Simulation summary

We ran DFT-r2SCAN on a Ga-for-Si substitution ($\mathrm{Ga_{Si}}$) (next to 3 Fe) in zirconium iron silicide (Zr$_{3}$FeSi$_{3}$) (C2/m, no. 12) (1 in every 18 substituted) and found that its substitution energy is 1.11 eV.

When a P-for-C substitution ($\mathrm{P_{C}}$) in tantalum gallium aluminum carbide (Ta$_{4}$GaAlC$_{2}$) (P-6m2, no. 187) (1 in every 8 substituted) is calculated with DFT (LDA) (remark: doubtful: it includes the strain energy of another functional's geometry), the substitution energy is 2.25 eV.

When an In-for-Ti substitution ($\mathrm{In_{Ti}}$) in MoSi2-type Ti$_{2}$Pd (1 in every 18 substituted) is calculated with N12 (remark: doubtful: it includes the strain energy of another functional's geometry), the substitution energy is 0.07 eV.

When a Sb-for-Te substitution ($\mathrm{Sb_{Te}}$) in beryllium zinc telluride (BeZn$_{3}$Te$_{4}$) (P-43m, no. 215) (1 in every 16 substituted) is calculated with r2SCAN+SOC (remark: doubtful: it includes the strain energy of another functional's geometry), the substitution energy is 1.55 eV.

When substitutional Sb ($\mathrm{Sb_{C}}$) in C (Fd-3m, no. 227) (1 in every 32 substituted) is calculated with rev-vdW-DF2 (remark: doubtful: it includes the strain energy of another functional's geometry), the substitution energy is 15.36 eV.

We ran BLYP on a Cu-for-Al substitution ($\mathrm{Cu_{Al}}$) in γ-TiAl (P4/mmm, no. 123) (1 in every 16 substituted) (remark: doubtful: it includes the strain energy of another functional's geometry) and found that its substitution energy is 0.68 eV.

When a Sn-for-P substitution ($\mathrm{Sn_{P}}$) in chalcopyrite CdGeP$_{2}$ (I-42d, no. 122) (1 in every 16 substituted) is calculated with GAM (remark: doubtful: it includes the strain energy of another functional's geometry), the substitution energy is 1.62 eV.

We ran N12 on an In-for-Ga substitution ($\mathrm{In_{Ga}}$) in hafnium gallium carbide (Hf$_{2}$GaC) (P6$_{3}$/mmc, no. 194) (1 in every 8 substituted) (remark: doubtful: it includes the strain energy of another functional's geometry) and found that its substitution energy is 0.45 eV.

When a Na-for-Pt substitution ($\mathrm{Na_{Pt}}$) in Cu3Au-type VPt$_{3}$ (1 in every 24 substituted) is calculated with DFT-r2SCAN, the substitution energy is 1.59 eV.

We ran r2SCAN+rVV10 on a Si-for-Sb substitution ($\mathrm{Si_{Sb}}$) in barium rhodium antimonide (BaRh$_{2}$Sb) (R-3m, no. 166) (1 in every 8 substituted) and found that its substitution energy is 0.14 eV.

When a Mo-for-Ti substitution ($\mathrm{Mo_{Ti}}$) in B2 TiRu (1 in every 16 substituted) is calculated with DFT-r2SCAN (remark: doubtful), the substitution energy is 2.21 eV.

When a Ga-for-Pb substitution ($\mathrm{Ga_{Pb}}$) (site 1 of 5) in Pb5 S5 Se2 Sn2 (Cm, no. 8) (1 in every 15 substituted) is calculated with DFT-r2SCAN, the substitution energy is 1.12 eV.

When an Al-for-Ge substitution ($\mathrm{Al_{Ge}}$) (site 3 of 5) in Ge5 S3 Sn1 Te3 (P1, no. 1) (1 in every 10 substituted) is calculated with DFT-HSE06 (remark: doubtful: it includes the strain energy of another functional's geometry), the substitution energy is -0.46 eV.

We ran DFT-HSE06 on an Al-for-Cu substitution ($\mathrm{Al_{Cu}}$) in 3R-ScCuO$_{2}$ (1 in every 7 substituted) (remark: doubtful: it includes the strain energy of another functional's geometry) and found that its substitution energy is -0.28 eV.

When a Mo-for-P substitution ($\mathrm{Mo_{P}}$) in Ag3 P1 Se4 (P-43n, no. 218) (1 in every 4 substituted) is calculated with DFT-r2SCAN, the substitution energy is -0.06 eV.

When a Mg-for-Ga substitution ($\mathrm{Mg_{Ga}}$) in scandium zinc gallium oxide (ScZnGaO$_{4}$) (Imma, no. 74) (1 in every 4 substituted) is calculated with DFT-r2SCAN, the substitution energy is 0.44 eV.

We ran DFT-r2SCAN on Ta substituting for Sn (site 1 of 2) in Ca2Sn3O8 (C2/m) (1 in 6) and found that its substitution energy is -2.48 eV.

When an Ag-for-Cu substitution ($\mathrm{Ag_{Cu}}$) in copper indium chromium sulfide (CuInCrS$_{4}$) (Imma, no. 74) (1 in every 4 substituted) is calculated with DFT-PBEsol, the substitution energy is 0.45 eV.

We ran DFT-HSE06 on a Hf-for-Zn substitution ($\mathrm{Hf_{Zn}}$) in chalcopyrite ZnSnSb$_{2}$ (1 in every 8 substituted) (remark: doubtful: it includes the strain energy of another functional's geometry) and found that its substitution energy is 1.79 eV.

We ran r2SCAN+D3(BJ) on Sb substituting for Bi in tetradymite-type Bi2Te2Se (R-3m) (1 in 14) and found that its substitution energy is 0.38 eV.

We ran DFT-PBEsol on a Ba-for-K substitution ($\mathrm{Ba_{K}}$) in orthorhombic KNbO$_{3}$ (1 in every 6 substituted) and found that its substitution energy is -2.38 eV.

We ran r2SCAN+rVV10 on a Se-for-Ge substitution ($\mathrm{Se_{Ge}}$) in Ge1 Sb2 Te4 (R3m, no. 160) (1 in every 4 substituted) (remark: doubtful) and found that its substitution energy is 0.80 eV.

We ran r2SCAN+SOC on a Nb-for-Zr substitution ($\mathrm{Nb_{Zr}}$) in zirconium gallium nitride (Zr$_{2}$GaN) (P6$_{3}$/mmc, no. 194) (1 in every 16 substituted) (remark: doubtful) and found that its substitution energy is 0.96 eV.

When Mg substituting for Ga (site 1 of 2) in GaSe (P-6m2) (1 in 16) is calculated with HSE06+D3(BJ) (remark: doubtful: it includes the strain energy of another functional's geometry), the substitution energy is 0.41 eV.

When a Zr-for-Nb substitution ($\mathrm{Zr_{Nb}}$) in Ti-Nb-V compound TiNbV$_{4}$ (F-43m, no. 216) (1 in every 4 substituted) is calculated with DFT-HSE06 (remark: doubtful: the cell isn't fully relaxed), the substitution energy is 0.55 eV.

We ran DFT-r2SCAN on a Hg-for-Cu substitution ($\mathrm{Hg_{Cu}}$) in B2 Cu2 S3 Se1 (C2, no. 5) (1 in every 8 substituted) and found that its substitution energy is 3.00 eV.

When a B-for-S substitution ($\mathrm{B_{S}}$) in S2 Sb1 Sc4 (P2$_{1}$/m, no. 11) (1 in every 8 substituted) is calculated with PET-MAD-S 1.6 (machine-learned potential), the substitution energy is 2.85 eV.

When an Ag-for-Zn substitution ($\mathrm{Ag_{Zn}}$) in magnesium mercury zinc selenide (MgHgZn$_{2}$Se$_{4}$) (I-42m, no. 121) (1 in every 8 substituted) is calculated with DFT-r2SCAN, the substitution energy is 2.14 eV.

We ran r2SCAN+D3(BJ)-ATM+SOC on a B-for-N substitution ($\mathrm{B_{N}}$) in barium iridium silver nitride (Ba$_{2}$IrAgN) (P4/mmm, no. 123) (1 in every 6 substituted) (remark: doubtful: it includes the strain energy of another functional's geometry) and found that its substitution energy is 2.12 eV.

We ran DFT-PBEsol on Pd substituting for Nb (3-fold site) in Ba5Nb4O15 (P-3m1) (1 in 4) and found that its substitution energy is 9.88 eV.

We ran DFT-HSE06 on a Hg-for-Ga substitution ($\mathrm{Hg_{Ga}}$) in Mg-Ga compound Mg$_{3}$Ga (Pmmn, no. 59) (1 in every 8 substituted) and found that its substitution energy is -0.39 eV.

When a Cu-for-Hg substitution ($\mathrm{Cu_{Hg}}$) (site 3 of 5) in cadmium mercury telluride (CdHg$_{5}$Te$_{6}$) (P1, no. 1) (1 in every 10 substituted) is calculated with MACE-MPA-0 (machine-learned potential), the substitution energy is 0.18 eV.